With DFT-PBEsol, we obtain for the (010) surface of Pd$_{2}$P [Cmc2$_{1}$] (8.3 Å thick) a specific surface energy of 1.16 J/m^2.
With MACE-MPA-0 (machine-learned potential), we obtain for the (11$\bar{2}$0) surface of BeHgS$_{2}$ [R3m] (7.5 Å thick) a specific surface energy of 0.05 J/m^2.
Calculations on the (100) surface of Hf$_{2}$Zr$_{2}$Nb$_{3}$N$_{7}$ [C2/m] (9.9 Å thick) with PET-OMat-S (machine-learned potential) yield a specific surface energy of 1.68 J/m^2.
Calculations on the (10$\bar{1}$1) surface of KRuO$_{3}$ [R$\bar{3}$m] (8.9 Å thick) with AM05 (remark: doubtful: it includes the strain energy of another functional's geometry) yield a specific surface energy of 0.49 J/m^2.
Calculations on the (100) surface of K2MgGeSe4 [I-42m] (11.9 Å film) with SCAN (remark: doubtful: it includes the strain energy of another functional's geometry) yield a specific surface energy of 0.27 J/m^2.
Calculations on the (100) surface of IrRh$_{3}$ [I4/mmm] (3.8 Å thick) with DFT-PBEsol yield a specific surface energy of 2.93 J/m^2.
Calculations on the (110) surface of MgZrPtPd [F$\bar{4}$3m] (11.4 Å thick) with DFT-r2SCAN yield a specific surface energy of 1.42 J/m^2.
Calculations on the (11$\bar{2}$0) surface of GeS [R3m] (11.3 Å thick) with DFT (LDA) (remark: doubtful: it includes the strain energy of another functional's geometry) yield a specific surface energy of 0.57 J/m^2.
With SevenNet-0 (machine-learned potential), we obtain for the (110) surface of Nb$_{5}$Pt$_{4}$Cu [P4/mmm] (5.9 Å thick) a specific surface energy of 1.74 J/m^2.
Calculations on the (110) surface of MgAuIn [F$\bar{4}$3m] (9.1 Å thick) with r²SCAN+SOC yield a specific surface energy of 0.87 J/m^2.
Calculations on the (110) surface of MgAu2Sn [Fm-3m] (9.5 Å film) with DFT-r2SCAN yield a specific surface energy of 0.54 J/m^2.
With DFT (LDA), we obtain for the (110) surface of MgIrRhAl [F$\bar{4}$3m] (10.7 Å thick) (remark: doubtful: it includes the strain energy of another functional's geometry) a specific surface energy of 2.30 J/m^2.
With DFT-PBEsol, we obtain for the (010) surface of InAuNiSn [C2/m] (4.1 Å thick) a specific surface energy of 1.02 J/m^2.
Calculations on the (100) surface of Y$_{2}$Sc$_{5}$N$_{7}$ [C2/m] (10.2 Å thick) with DFT-PBEsol yield a specific surface energy of 1.45 J/m^2.
Calculations on the (010) surface of SrAgAl2Si [Imm2] (4.4 Å film) with PET-MAD-S 1.6 (machine-learned potential) yield a specific surface energy of 0.95 J/m^2.
With DFT-r2SCAN, we obtain for the (100) surface of AlBiO4 [Cmmm] (6.5 Å film) a specific surface energy of 1.51 J/m^2.
With DFT-r2SCAN, we obtain for the (010) surface of CdHg$_{2}$Te$_{3}$ [Cc] (6.9 Å thick) a specific surface energy of 0.22 J/m^2.
Calculations on the (010) surface of CuInGa3 [P21/m] (5.8 Å film) with PET-OMat-S (machine-learned potential) yield a specific surface energy of 0.54 J/m^2.
Calculations on the (010) surface of VO$_{2}$ [P$\bar{1}$] (10.0 Å thick) with DFT-HSE06 (remark: doubtful: it includes the strain energy of another functional's geometry) yield a specific surface energy of 0.47 J/m^2.
Calculations on the (110) surface of HfTi3Ga2 [Pmc21] (9.5 Å film) with DFT-PBEsol yield a specific surface energy of 2.09 J/m^2.
Calculations on the (110) surface of CeAl [Cmcm] (8.6 Å thick) with PBEsol+SOC yield a specific surface energy of 1.27 J/m^2.
Calculations on the (110) surface of TiTaW2 [F-43m] (9.0 Å film) with HSE12s+SOC (remark: doubtful: it includes the strain energy of another functional's geometry) yield a specific surface energy of 2.90 J/m^2.
Calculations on the (010) surface of Sr3Cd2P4 [C2/m] (6.4 Å film) with DFT-r2SCAN (remark: doubtful: the cells may differ in a second way, such as a distortion that only some of them made, so their differences needn't come from the stated change) yield a specific surface energy of 0.89 J/m^2.
With EAM (force field), we obtain for the (0001) surface of Fe$_{4}$CoAl$_{2}$ [R$\bar{3}$m] (17.3 Å thick) a specific surface energy of 1.95 J/m^2.
With r²SCAN+D3(BJ)-ATM, we obtain for the (100) surface of In$_{3}$GaP$_{4}$ [I$\bar{4}$2m] (14.4 Å thick) a specific surface energy of 1.20 J/m^2.
Calculations on the (100) surface of Pb$_{3}$SSe$_{2}$ [P2$_{1}$/m] (14.8 Å thick) with SevenNet-0 (machine-learned potential) yield a specific surface energy of 0.24 J/m^2.
Calculations on the (11$\bar{2}$0) surface of SrMgAgZn [R3m] (9.3 Å thick) with BEEF-vdW (remark: doubtful: it includes the strain energy of another functional's geometry) yield a specific surface energy of 0.65 J/m^2.
Calculations on the (100) surface of Rh$_{5}$Ge$_{3}$ [Pbam] (8.1 Å thick) with SevenNet-0 (machine-learned potential) yield a specific surface energy of 1.51 J/m^2.
Calculations on the (100) surface of Y$_{4}$SiSe$_{3}$ [I4/mmm] (11.4 Å thick) with DFT-HSE06 (remark: doubtful: it includes the strain energy of another functional's geometry) yield a specific surface energy of 0.62 J/m^2.
Calculations on the (001) surface of wolframite-type GaNbO$_{4}$ (9.9 Å thick) with r²SCAN+D3(BJ)-ATM yield a specific surface energy of 1.56 J/m^2.
Calculations on the (11$\bar{2}$0) surface of Hf$_{2}$S [P6$_{3}$/mmc] (6.7 Å thick) with DFT-HSE06 (remark: doubtful: it includes the strain energy of another functional's geometry) yield a specific surface energy of 1.98 J/m^2.
With DFT-r2SCAN, we obtain for the (110) surface of MnFe$_{2}$B [I$\bar{4}$] (11.8 Å thick) a specific surface energy of 2.09 J/m^2.